DFT results

TaWO5 [C2/c, No. 15] / GAM (remark: doubtful: it relaxed to a cell whose proportions differ from the given one's by over 8%) / calculated energy gap 0.00 eV
LaFCl2 [P63/mmc, No. 194], +1.6% biaxial (0001) strain at constant perpendicular cell length / HSE12s / calculated energy gap 6.11 eV
MgGeP2 (magnesium germanium phosphide) [Cm, No. 8] / HSE06 hybrid DFT / calculated energy gap 0.00 eV; vs experiment: MgGeP2 (sphalerite, F-43m): band gap = 2.0 eV
MgCd3Se4 [R3m] / vdW-DF-C09 / calculated energy gap 0.93 eV
CaCu2SiSe3Te [Cm], Cm order with 54% unlike pairs / B1WC / calculated energy gap 2.27 eV
Nb3Mo2CrC2N4 [Cm, No. 8] / r2SCAN+rVV10 / calculated energy gap 0.00 eV
Sr2ScTaO6 [P4/mmm, No. 123], +1% [001] uniaxial strain / DFT (PBEsol) / calculated energy gap 1.41 eV
Ba2AuAg3Ge4 [P-4m2, No. 115], at 6 GPa / r2SCAN meta-GGA / calculated energy gap 0.00 eV